DFT results

r²SCAN+rVV10 run on H-Ge(110) surface with each top Ge atom singly terminated, etch step (*Ge)(*GeH)Ge(OH)2 + H2O(g) + NH3(g) → (*Ge)Ge(OH)3 + *GeH2 + NH3(g) (H2O breaking the Ge-Ge chain bond, with NH3 as the proton's relay; once the site has reacted with 1 H2O), periodic slab with a lateral area of 1.36 nm² finished: ΔZPE‡ (relative to the adsorbed state) = -0.15 eV, ZPE correction to the transition-state energy relative to the separated reactants = 0.03 eV, ΔE_ZPE (coadsorption of both molecules, before reaction) = 0.18 eV, zero-point contribution to ΔE_rxn from separated reactants to separated products = 0.01 eV
r²SCAN+rVV10 run on hydroxylated bixbyite In2O3(111) surface with a bridging OH density of 3.4 nm⁻², reaction O-Ga(NMe2)2* + H2O → O-Ga(NMe2)(OH)* + HNMe2 (co-reactant's ligand exchange; following O-H* + Ga(NMe2)3 → O-Ga(NMe2)2* + HNMe2; the grafted Ga is bonded to two O of the surface), 1.78 nm² slab cell finished: ΔZPE‡ (transition state minus adsorbed state) = -0.10 eV, zero-point energy correction to the transition-state energy relative to the separated reactants = 0.00 eV, ZPE contribution to the adsorption energy of the precursor state before reaction = 0.10 eV, zero-point vibrational energy (ZPVE) correction to the reaction energy between separated reactants and separated products = 0.06 eV
r²SCAN+rVV10 run on α-cristobalite SiO2(101) with single silanols (one OH per surface Si) at 4.9 per nm², reaction O-WCl4* + H2S → O-WCl3(SH)* + HCl (co-reactant's ligand exchange; following O-H* + WCl5 → O-WCl4* + HCl; the grafted W is bonded to one O and one OH of the surface), 1.63 nm² slab cell (remark: the saddle may be that of another motion) finished: ΔZPE‡ (transition state minus adsorbed state) = -0.06 eV, zero-point energy correction to the transition-state energy relative to the separated reactants = 0.02 eV
r²SCAN+rVV10 run on pristine α-Al2O3(1-102), etch step CH3Cl(g) → CH3 (on 1 O) + Cl (on 1 Al) (CH3Cl breaking its C-Cl bond), periodic slab with a lateral area of 1.22 nm² finished: ΔZPE‡ (relative to the adsorbed state) = -0.03 eV, ZPE correction to the transition-state energy relative to the separated reactants = 0.01 eV, zero-point contribution to the adsorption energy of the reactant = 0.04 eV, ZPE correction to the reaction energy (separated reactants → product) = 0.06 eV
r²SCAN+rVV10 run on a-Si3N4 with 4.3 NH2/nm² and 4.3 NH/nm², etch step (*N)3Si(NH2) + HCl(g) → (*N)3SiCl + NH3(g) (HCl replacing NH2), Si site, reactant r(Si-N) = 1.73, 1.73, 1.79, 1.79 Å, rupture of the 1.73 Å bond, A_cell = 1.16 nm² (remark: a proton is already shared or passed in the adsorbed state; one patch of a glass that a learned potential made; one site of one small amorphous model; the saddle covers only a later part of the step; the surface is metastable, as it has a lower form) finished: ΔZPE‡ (relative to the adsorbed state) = 0.00 eV
r²SCAN+rVV10 run on Si(100)-(2×1):Br with one Br on each dimer atom, etch step (*Si)2SiBr2 + Cl(g) → (*Si)SiBr2Cl + *Si• (Cl• breaking the Si-Si back bond; once the site has reacted with 1 Br2), lateral cell area of 1.18 nm² (remark: includes the strain of a crowded layer; its electronic state is in doubt; one ligand starts as a bridge to another atom; other bonds change too) finished: zero-point energy correction to the activation barrier, relative to the adsorbed state = -0.01 eV
r²SCAN+rVV10 run on amorphous InGaZnO4 with a surface OH density of 6.9 nm⁻², reaction OH* + H2S → SH* + H2O (surface group's replacement), periodic cell with a 1.16 nm² cross section (remark: one patch of a glass that a learned potential made; other bonds change too; the saddle covers only a later part of the step) finished: zero-point correction to the activation barrier (from an intermediate) = -0.03 eV, zero-point energy correction to the transition-state energy relative to the separated reactants = 0.17 eV
r²SCAN+rVV10 run on bare (111)B face of GaAs reconstructed with 2×2 periodicity, reaction AsH2C(CH3)3(g) → AsHC(CH3)3* + H* (dissociative adsorption) at two atoms of one trimer (bare As and bare As), 1.66 nm² slab cell finished: ΔZPE‡ (transition state minus adsorbed state) = -0.09 eV, zero-point energy correction to the transition-state energy relative to the separated reactants = -0.08 eV, ZPE contribution to the adsorption energy of the precursor state before reaction = 0.00 eV, zero-point energy correction to the reaction energy from the separated reactants to the product = -0.01 eV
r²SCAN+rVV10 run on bare Si(001)-(2×1) surface, biaxial strain +3.0%, reaction In (second layer) + Si (top layer) → In (top layer) + Si (second layer) (direct exchange between the top two layers; the two bonded atoms swap places directly, with no adatom or vacancy to help), 2.51 nm² slab cell (remark: a bare dimer is flat rather than buckled in some state; its electronic state is in doubt; on this stretched face a flat dimer may be lower) finished: change in activation barrier due to zero-point energy = -0.03 eV
r²SCAN+rVV10 run on wurtzite-type ZnO(10-10), clean surface, ligand transfer O* + PF5 → O-PF4* + F*, which hands F to a top Zn atom (originally bonded to 3 O), lateral cell area of 1.34 nm² finished: zero-point energy correction to the activation barrier, relative to the adsorbed state = -0.03 eV, zero-point energy correction to the transition-state energy, relative to the separated reactants = 0.00 eV, zero-point energy contribution to the adsorption energy prior to reaction = 0.03 eV, zero-point energy correction to the reaction energy, from separated reactants to product = 0.00 eV
r²SCAN+rVV10 run on clean ZrN(100), etch step *NH2 + *NH → *N + NH3(g) (NH3 forming from NH2 and a neighbouring NH; once the site has reacted with 3 HCl), lateral cell area of 1.36 nm² (remark: its electronic state is in doubt; the initial surface may have a lower form; the saddle covers only a later part of the step) finished: change in zero-point energy from initial state to transition state = -0.13 eV
r²SCAN+rVV10 run on hydroxylated monoclinic HfO2(-111), with 2.3 terminal OH and 2.3 bridging OH per nm², reaction O-H* + PCl3 → O-PCl2* + HCl (first ligand exchange), 1.31 nm² cell (remark: the saddle covers only part of the step) finished: zero-point correction to the barrier height measured from the adsorbed reactants = 0.01 eV, zero-point energy correction to the transition-state energy relative to the separated reactants = 0.03 eV